C14 Al2Hf; LDA; DOS near E_F (about ±0.4 eV) 0.363 states/eV per atom